DFT results

crystal  symmetry  method  result
CaBiCrO5  Pbca  r2SCAN+U  number of 2p electrons per oxygen atom in filled states 4.9; centre of gravity of the occupied O 2p states with respect to the top of the valence band -3.93 eV
Th3P4-type La3Te4  -  r2SCAN+rVV10  number of 5d electrons per lanthanum atom in filled states 2.0; number of 4f electrons per lanthanum atom in filled states 0.2; centre of gravity of the occupied La 4f states with respect to the Fermi energy -2.43 eV; number of 5s electrons per tellurium atom in filled states 1.7; centre of gravity of the occupied Te 5s states with respect to the Fermi energy -12.18 eV; number of 5p electrons per tellurium atom in filled states 4.4